Computed values

- an O vacancy near the interface of monoclinic HfO2(001) on amorphous SiO2, 0.6 Å into the amorphous SiO2 from interface 1: HSE06 hybrid DFT (remark: one site in one model; this method missed its lab check) Fermi level above the monoclinic HfO2 VBM at which charge states +2 and 0 have equal formation energy 4.13 eV, Fermi level above the monoclinic HfO2 VBM at which charge states 0 and -1 have equal formation energy 5.54 eV